HSE06 predicts that a Ni(Zn) center in zinc oxide (charge +1, spin 3/2, about C3v symmetry, nucleus: Zn with 4 O at 1.96 to 2.03 Å, 3.22 Å from the atom with the most spin, mean of 3 alike) (remark: the isotropic part lacks core polarization) has a ⁶⁷Zn principal hyperfine coupling constant (smallest in magnitude) of -0.45 MHz, a ⁶⁷Zn principal hyperfine coupling constant (intermediate in magnitude) of -0.99 MHz and a principal component of A(⁶⁷Zn) with the largest absolute value of -1.32 MHz.